Calculated properties

CuAu-ordered GaAlN₂, hydrogen at an interstitial site, optimal growth conditions for forming the defect by r²SCAN with HSE06 band edges => defect formation energy at mid-gap 2.00 eV
cubic MgHg₃Se₄ [P4̄3m], antisite selenium on the mercury sublattice, optimal growth conditions for forming the defect by r²SCAN+rVV10 with HSE06 band edges => defect formation energy at mid-gap 1.48 eV